Computed values

| Crystal | Space group | Case | Method | Result |
|---|---|---|---|---|
| Gd3PdRh5In3 | Imm2 | - | PET-OMat-S (machine-learned potential) | V/N 19 Å³/atom |
| Ca3Ag2Cu | Cmmm | - | LDA | density of states N(E) averaged over approximately EF ± 0.2 eV 0.716 states/eV per atom |
| hcp Ca | - | - | LDA | density of states N(E) averaged over approximately EF ± 0.4 eV 1.542 states/eV per atom |
| AlB3N4 | Pm | uniaxial strain ∥ [001]: -1% | HSE06 | calculated Eg 4.3 eV |